Calculated properties

According to DFT (r2SCAN), Ag<sub>3</sub>AsS<sub>3</sub> in #15 (uniaxial strain ε = -2% along [001]) has a hole mass (harmonic mean over directions) of 1.341 m_e, an energy relative to the unstrained cell of 0.791 meV/atom and a uniaxial stress, positive in tension of -0.555 GPa.

According to DFT-PBE, HfGeO<sub>4</sub> in #119 has a hole mass (harmonic mean over directions) of 3.761 m_e.

At the r2SCAN+rVV10 level, Pb<sub>2</sub>ZrTiO<sub>6</sub> in #25 (remark: doubtful) shows a hole mass (harmonic mean over directions) of 0.537 m_e.

According to DFT-PBE, Ba<sub>2</sub>HfZrO<sub>6</sub> in #225 (remark: doubtful) has a hole mass (harmonic mean over directions) of 1.218 m_e.

According to DFT (r2SCAN), LiBO2 in P21/c (remark: doubtful) has a hole mass (harmonic mean over directions) of 2.190 m_e.

At the DFT-PBEsol level, TlPbI3 in Cmcm (+3% shear strain between [001] and [100]) shows a hole mass (harmonic mean over directions) of 0.818 m_e.

At the DFT-PBEsol level, La4Y2O9 in C2/m (-2.25% biaxial strain in the (100) plane) shows a hole mass (harmonic mean over directions) of 1.428 m_e, an energy relative to the unstrained cell of 9.371 meV/atom and a mean in-plane stress, positive in tension of -4.692 GPa.

According to DFT-PBE, Ba<sub>2</sub>BiSbO<sub>6</sub> in #225 has a hole mass (harmonic mean over directions) of 0.690 m_e.

According to DFT-PBE, Zn<sub>2</sub>CdSe<sub>3</sub> in #36 has a hole mass (harmonic mean over directions) of 0.228 m_e.

According to DFT-PBE, raspite (PbWO4) in P21/c has a hole mass (harmonic mean over directions) of 0.772 m_e.

At the TPSS level, Ag<sub>2</sub>TaNbO<sub>6</sub> in #146 (+2.4% (0001) biaxial strain) shows a hole mass (harmonic mean over directions) of 2.191 m_e.

According to DFT (LDA), SnSiO4 in Cmmm has a hole mass (harmonic mean over directions) of 1.389 m_e, a shear modulus (Hill average) of 123.9 GPa and a Young's modulus (Hill average) of 318.6 GPa.

At the DFT-PBEsol level, Ta<sub>2</sub>O<sub>5</sub> in #59 (-0.5% (100) biaxial strain) shows a hole mass (harmonic mean over directions) of 2.132 m_e, an energy relative to the unstrained cell of 1.118 meV/atom and a mean in-plane stress, positive in tension of -2.439 GPa.

At the mBJ level, InAl3P4 in R3m shows a hole mass (harmonic mean over directions) of 0.418 m_e.

According to DFT-PBE, La<sub>2</sub>PbGeO<sub>6</sub> in #87 has a hole mass (harmonic mean over directions) of 0.994 m_e.

According to DFT-PBE, SnSi<sub>2</sub>O<sub>6</sub> in #21 (remark: doubtful) has a hole mass (harmonic mean over directions) of 1.944 m_e.

According to DFT-PBEsol, Mg3Zn3Al4N8 in C2 (remark: doubtful) has a hole mass (harmonic mean over directions) of 1.153 m_e.

According to revTPSS, RbPbI2Br in Pmmm has a hole mass (harmonic mean over directions) of 0.447 m_e.

According to DFT-PBE, In<sub>3</sub>Ga<sub>2</sub>AlN<sub>6</sub> in #8 has a hole mass (harmonic mean over directions) of 0.226 m_e.

According to r2SCAN+D3(BJ), In3Ga3S2Se4 in Cm has a hole mass (harmonic mean over directions) of 0.342 m_e.

At the optB86b-vdW level, ScSi2TaO8 in I-4m2 shows a hole mass (harmonic mean over directions) of 2.574 m_e.

At the DFT-PBE level, Na<sub>2</sub>RbS<sub>3</sub> in #38 shows a hole mass (harmonic mean over directions) of 1.946 m_e.

At the DFT-PBE level, LuInGa2O6 in P-3m1 shows a hole mass (harmonic mean over directions) of 2.225 m_e.

According to DFT (r2SCAN), ScYAl<sub>2</sub>O<sub>6</sub> in #164 has a hole mass (harmonic mean over directions) of 1.201 m_e.